{"formula": "Ge(100)-(2×1) with every dimer capped by one OH and one H, the OH groups aligned on one side of the row", "case": "surface Ge atom (bonded to O and 2 Ge, and to F of the adsorbate; 1.7 Å below the adsorbate-free surface's top heavy atom) beside reacted XeF2 (split into Xe (with no bond to the surface) and 2 × F (on Ge)), adsorbed at a surface density of 0.78 × 10¹⁴ per cm²", "xc": "r²SCAN ΔSCF on r²SCAN+rVV10 geometries", "remark": "its lab check passed, but had no case like this; a 3p hole stands in for the 3d one; other products may be lower", "Ge 3d5/2 binding energy (referenced to the vacuum level of the adsorbate-free surface, calibrated to one measured line) [eV]": 35.17, "Ge 3d5/2 core-level shift with respect to the substrate line [eV]": 1.32, "initial-state contribution to the substrate-referenced germanium 3d5/2 binding-energy shift [eV]": 0.71, "relaxation contribution to the Ge 3d5/2 chemical shift with respect to the substrate peak [eV]": 0.61}